| crystal | case | functional | remark | result |
|---|---|---|---|---|
| dissociation step *CH2CH → *CH2 + *CH on the (100) facet of Rh | - | rev-vdW-DF2 | not checked against measurements | reaction energy at infinite separation of the adsorbed species -0.38 eV |
| HCOOH* dissociation to HCOO* + H* on CH3/Ru(0001) with 5.9 CH3 species/nm² | periodic surface cell of 1.02 square nanometres | rev-vdW-DF2 | not checked against measurements | reaction energy at infinite separation of the adsorbed species -1.31 eV |
| dissociation of adsorbed HF into adsorbed F and H on the Al-terminated (110) surface of D0₂₃-type ZrAl3 | - | r2SCAN+rVV10//rev-vdW-DF2 | not checked against measurements | reaction energy at infinite separation of the adsorbed species -2.02 eV |
| reaction Ni(CH3CH(CH2)CH3)Cl* → NiCl* + CH3CH(CH2)CH3* on Al-terminated NiAl(100) | - | rev-vdW-DF2 | this method puts whole depositions too far uphill | reaction energy at infinite separation of the adsorbed species -0.21 eV |
| loss of an H atom from surface-bound Mo((CH3)3CN)2(N(CH3)2)2, leaving Mo((CH3)3CN)2(CH3NCH2)(N(CH3)2)* and H* on Mo(110) with a 24.0 B/nm² precoverage | periodic surface cell of 1.75 square nanometres | RPBE//rev-vdW-DF2 | this method puts whole depositions too far uphill; the search may have missed a lower arrangement of the layer; the products may have a lower form, or attract | reaction energy at infinite separation of the adsorbed species 0.25 eV |
| ScF3(100) slab at its fivefold-coordinated site | ligand transfer F* + AlCl(CH3)2 → Cl* + AlF(CH3)2, which hands Cl to a top Sc atom (originally bonded to 5 F; already with 1 Cl in place of as many F), in-plane supercell area: 1.62 nm2 | rev-vdW-DF2//r2SCAN+rVV10 | not checked against measurements; other bonds change too | ΔE_rxn (separated reactants → separated products) 0.19 eV; E(adsorbed products) − E(separated reactants) -1.12 eV; energy to desorb the gaseous product 1.31 eV |
| glassy GeSe2 | reaction Se-Se + HBr → Se-Br + H-Se of one molecule with one Se-Se bond, at one 2.41 Å bond picked for a low transition state, with the attacked Se bonded to 1 Ge and 1 Se, and the leaving Se to 1 Ge and 1 Se at an angle of 86° to the bond | r2SCAN on r2SCAN+rVV10 geometries | the same calculation in r2SCAN+rVV10 missed its lab check on reaction energies; a learned potential made the glass | energy of reaction from the separated gas molecule and glass, negative when energetically favored 0.90 eV |
| reaction Ni(tmeda)Cl2* + H* → Ni(tmeda)Cl* + HCl* on Al-terminated Ni2Al3(10-11) | tmeda: tetramethylethylenediamine | rev-vdW-DF2 | this method puts whole depositions too far uphill | reaction energy at infinite separation of the adsorbed species 1.61 eV |
| reaction AlH(dmap)* → Al(dmap)* + H* on Al/Cu-terminated η2-CuAl(001) (axes b < c < a) | dmap: 1-dimethylamino-2-propoxide | r2SCAN+rVV10//rev-vdW-DF2 | this method puts whole depositions too far uphill | reaction energy at infinite separation of the adsorbed species 0.36 eV |
| CH3CH(CH3)CH3(ads) → CH3C(CH3)CH3(ads) + H(ads) on RuAl(110) with mixed Al/Ru termination | - | RPBE//rev-vdW-DF2 | not checked against measurements | reaction energy at infinite separation of the adsorbed species 0.70 eV |
| densified glassy SiO2 | reaction Si-O + HCl → Si-Cl + H-O of one molecule with one Si-O bond, arithmetic mean across 3 typical bonds | r2SCAN on r2SCAN+rVV10 geometries | the same calculation in r2SCAN+rVV10 missed its lab check on reaction energies; the glass is a bond-switching model; at some sites the attacked bond doesn't fully break | energy of reaction from the separated gas molecule and glass, negative when energetically favored 2.20 eV |
| reaction Ru(cyclo[CH2CHCHCHCHCH])* → Ru* + cyclo[CH2CHCHCHCHCH]* on Ru/Si-terminated CsCl-type RuSi(110) precovered with 14.4 Si per nm² | periodic surface cell of 0.97 square nanometres | optB88-vdW//rev-vdW-DF2 | this method puts whole depositions too far uphill | reaction energy at infinite separation of the adsorbed species -0.17 eV |
| hydroxylated m-HfO2(-111) surface with 2.3 nm⁻² terminal and 2.3 nm⁻² bridging OH | reaction O-H* + SiH2(NHtBu)2 → O-SiH2(NHtBu)* + tBuNH2 (first ligand exchange), computational cell spanning 1.31 nm^2 | RPBE//r2SCAN+rVV10 | not checked against measurements | ΔE_rxn (separated reactants → separated products) 0.38 eV; overall reaction energy at the most favourable site found (isolated reactants → isolated products) -0.31 eV; energy change on going from infinitely separated reactants to surface-bound products, before any desorb 0.47 eV; energy of desorption of the volatile reaction product -0.09 eV |
| reaction IrCp(CO)2* → IrCp(CO)* + CO* on Ir(100) | - | rev-vdW-DF2 | this method puts whole depositions too far uphill; an adsorbate's ring lies on the surface, and has nearly left its metal | reaction energy at infinite separation of the adsorbed species -0.41 eV |
| Ge(111):H (1 H per top Ge) | etch step (*Ge)GeH(OH)2 → *GeH + Ge(OH)2(g) (Ge(OH)2 leaving), lateral cell size: 1.25 nm² | HSE06-D3(BJ)//r2SCAN+rVV10 | r2SCAN+rVV10 missed its lab check on desorption | reaction energy (products separated) 1.03 eV; E_des of the gaseous product 0.35 eV |
| reaction cyclo[C(CHCH)CHCHCHCH]* → CHCHCHCHCCHCH* on Ni/Si-terminated NiSi(010) (axes b < a < c) | - | r2SCAN+rVV10//rev-vdW-DF2 | not checked against measurements | reaction energy at infinite separation of the adsorbed species 0.15 eV |
| otherwise unpassivated InN(10-10) surface | reaction SiH3* → SiH2* + H* (decomposition of an adsorbed fragment; the group's H moves to a surface N atom that is two bonds from its site, and its Si atom bonds to a surface In atom that is three or more bonds from its site) at two bonded surface atoms (In-H and N-SiH3), 1.61 nm² simulation cell | rev-vdW-DF2//r2SCAN+rVV10 | not checked against measurements | reaction energy for forming the product at the most favorable site found -1.06 eV |
| H2* → 2 H* on Si-terminated NiSi2(111) at 9.5 Cl nm⁻² precoverage | periodic surface cell of 1.15 square nanometres | rev-vdW-DF2 | not checked against measurements; the surface itself rearranges | reaction energy at infinite separation of the adsorbed species -0.12 eV |
| loss of one I atom from adsorbed MoO2I to the surface, forming MoO2* and I*, on Si-terminated Mo5Si3(110) | - | RPBE//rev-vdW-DF2 | this method puts whole depositions too far uphill | reaction energy at infinite separation of the adsorbed species -0.18 eV |
| dissociation of Mo(NH)(PF3)4* into Mo(NH)(PF3)3* and PF3* on Mo/N-terminated β-Mo2N(001) | - | rev-vdW-DF2 | this method puts whole depositions too far uphill; a bond is so stretched that an adsorbate may be little more than its pieces | reaction energy at infinite separation of the adsorbed species -0.38 eV |
| reaction Cu(CH3C(O)CHC(CH2)O)(acac)* → Cu(acac)* + CH3C(O)CHC(CH2)O* on Al/Cu-terminated θ-CuAl2(101) | acac: acetylacetonate | r2SCAN+rVV10//rev-vdW-DF2 | this method puts whole depositions too far uphill | reaction energy at infinite separation of the adsorbed species -0.52 eV |
| amorphous SiOC (9 at.% C, no H, modeled as Si42C10O64) | reaction Si-O + H2S → Si-SH + H-O of one molecule with one Si-O bond, for one 1.68 Å Si–O bond selected for low transition-state energy, attacked Si coordinated by 3 O and 1 C, leaving O by 2 Si, Si–O–Si angle 125° | PBE0-D3(BJ) on r2SCAN+rVV10 geometries | the same calculation in r2SCAN+rVV10 missed its lab check on reaction energies; the glass is a bond-switching model | energy of reaction from the separated gas molecule and glass, negative when energetically favored -0.97 eV |
| Hf(CH3O)(CH3)(a) → Hf(CH3O)(a) + CH3(a), HfN(100), Hf/N termination | - | r2SCAN+rVV10//rev-vdW-DF2 | this method puts whole depositions too far uphill | reaction energy at infinite separation of the adsorbed species 0.89 eV |
| dissociation of Si(CH3)3(OC(CH3)(CHC(CH3)(O)))* into acac* and Si(CH3)3* on the Ni(111) surface | acac: acetylacetonate | optB88-vdW//rev-vdW-DF2 | not checked against measurements | reaction energy at infinite separation of the adsorbed species 0.30 eV |
| cleavage of Si3H8* into SiH3SiH2SiH2* + H* on a CoSi2(111) slab terminated by Si and pre-covered by 1.8 PF3 per nm² | periodic surface cell of 1.12 square nanometres | r2SCAN+rVV10//rev-vdW-DF2 | not checked against measurements | reaction energy at infinite separation of the adsorbed species -1.24 eV |
| the reaction CHOH* → COH* + H* on Si/Ti-terminated C54-TiSi2(131) (axes a < b < c) | - | RPBE//rev-vdW-DF2 | not checked against measurements | reaction energy at infinite separation of the adsorbed species 0.38 eV |
| otherwise H-covered Si(001)-2×1 with rebonded SB steps | reaction Cl* + H* → HCl(g) (recombinative desorption) at two neighbouring rebonded atoms at a step's foot (Si-Cl and Ge-H), 4.73 nm² cell | rev-vdW-DF2//r2SCAN+rVV10 | not checked against measurements | overall reaction energy, products separated 2.73 eV |
| the reaction HF* → F* + H* on Si-terminated tetragonal MoSi2(112) precovered with 9.7 F per nm² | 1.24 nm² cell | r2SCAN+rVV10//rev-vdW-DF2 | not checked against measurements; the surface itself rearranges; may include a further rebuilding of the surface | reaction energy at infinite separation of the adsorbed species -0.79 eV |
| amorphous ZnSnO3 | reaction Sn-O + H2 → Sn-H + H-O of one molecule with one Sn-O bond, mean over 3 typical bonds | r2SCAN on r2SCAN+rVV10 geometries | the same calculation in r2SCAN+rVV10 missed its lab check on reaction energies; a learned potential made the glass; the search is unsure in glasses with a metal; reducing the cations instead may be far more favourable; many such bonds gave no path; at some sites the attacked bond doesn't fully break | energy of reaction from the separated gas molecule and glass, negative when energetically favored 1.43 eV |
| the reaction Ti(CH3NCH2)(N(CH3)2)2(Cp)* → Ti(N(CH3)2)2(Cp)* + CH3NCH2* on Si-terminated TiSi(210) (axes b < c < a) | - | optB88-vdW//rev-vdW-DF2 | this method puts whole depositions too far uphill | reaction energy at infinite separation of the adsorbed species -1.27 eV |
| bare Pt(111) | reaction GeH4 → GeH3* + H* (dissociative adsorption), 1.07 nm² cell | RPBE//r2SCAN+rVV10 | not checked against measurements; its electronic state is in doubt; other bonds change too | E(product) − E(separated reactants) -1.63 eV |
| splitting of Si3H8* into SiH3SiH2* and SiH3* on the silicon-terminated (110) face of Mo3Si already carrying 8.9 adsorbed chlorine atoms per square nanometer | periodic surface cell of 1.35 square nanometres | r2SCAN+rVV10//rev-vdW-DF2 | not checked against measurements; the layer rearranges into a higher form than its reference, and a lower one may exist | reaction energy at infinite separation of the adsorbed species 1.53 eV |